r2SCAN meta-GGA gives Na on Ta's site in amorphous Ta75Si25 (mean over sites) (remark: a learned potential made the glass) a QB(Na) of 0.71 e, a Na Bader volume of 6.7 Å³, a magnetic moment of the sodium atom, m(Na) of 0.0 μ_B and a NN distance around Na of 2.54 Å.
r²SCAN+rVV10 predicts that O vacancy near the amorphous SiO2/amorphous InGaZnO4 interface (3.1 Å into the amorphous InGaZnO4 from interface 2, total charge 0, reaction: the O vacancy + H2 → 2 H on its cations) (remark: one path at one site in one model; an end point may not be fully relaxed; the path dips below its start; the reactants have a lower arrangement; not checked against measurements) has an initial-state energy relative to the isolated neutral site and gas-phase H2 of 1.05 eV.
a mean-field microkinetic model on optB88-vdW//rev-vdW-DF2 (worse than guessing on published processes) predicts that thermal ALD of Rh on Rh(111) from Rh(MeCp)(chd), then CH3CH(CH3)OH (doses: 10 Pa for 2 s then 100 Pa for 10 s, with 5 s purges, chd: 1,3-cyclohexadiene) (remark: this model missed its lab check; the model has no sink for the precursor's carbon, so any that stays limits growth; no growth of Rh, with solid C favoured; that may be false, as this functional puts deposition too far uphill) has a net number of Rh atoms deposited per unit area per cycle at 100 °C of 0.00 atoms/nm², a net number of Rh atoms deposited per unit area per cycle at 200 °C of 0.00 atoms/nm², a net number of Rh atoms deposited per unit area per cycle at 300 °C of 0.00 atoms/nm² and a net number of Rh atoms deposited per unit area per cycle at 400 °C of 0.00 atoms/nm².
optB88-vdW//r²SCAN+rVV10 gives bis(dimethylamino)dimethylsilane adsorbed on model Ru native oxide: disordered RuO2 overlayer on Ru(0001), 3.8 OH per nm² (1.57 nm² cell) (remark: not checked against measurements; includes a change of the surface's moments; includes a rearrangement of the surface; its electronic state is in doubt; one patch of a glass that a learned potential made) an energy change on adsorption of the intact molecule (negative if bound) of -1.57 eV.
LC-ωPBE-D3(BJ)/SMD//B3LYP-D4 gives the aqueous oxidation of the Ge-H bond of GeH(GeH3)F-H (a cluster model of germanium) by H2O2 (3 further explicit waters, etchant at 1 mol/L, multistep oxidation) (remark: this method missed its lab check; ωB97M-V's barriers for Ge and SiGe are far above those from measured etch rates) a Δ‡G at 25 °C (greatest increase from the reactants or any preceding local minimum) of 163.8 kJ mol⁻¹ and a common logarithm of the transition-state theory (TST) rate per bond per second in 1 molar etchant at 25 °C of -15.9.
RPBE predicts that cubic Ge in Fd-3m (in tension along [211], other stresses relaxed) has a true axial stress σt under 15% tensile strain of 10.4 GPa, a true axial stress σt under 17.5% tensile strain of 10.8 GPa, a true axial stress σt under 20% tensile strain of 10.9 GPa, a true axial stress σt under 21.2% tensile strain of 10.8 GPa and a true axial stress σt under 22.5% tensile strain of 10.3 GPa.
r²SCAN with semicore states predicts that a Ga atom (bonded to 5 O at 1.86 to 2.08 Å) in amorphous InGaZnO4 (cooled at 3 K/ps) (defect-free, quenched sample 7) (remark: such values missed their lab check; a learned potential made the glass) has a C_Q(⁷¹Ga) of 21.9 MHz.
r²SCAN+rVV10 gives the reaction Si-O + H2O → Si-OH + H-O of one molecule with one Si-O bond in SiO2 (amorphous, densified) (at one 1.62 Å bond picked for a low transition state, with the attacked Si bonded to 4 O, and the leaving O to 2 Si at an angle of 138° to the bond) (remark: not checked against measurements; the glass is a bond-switching model) an energy of the pre-reaction complex relative to the gas-phase molecule and the bare glass of -0.50 eV.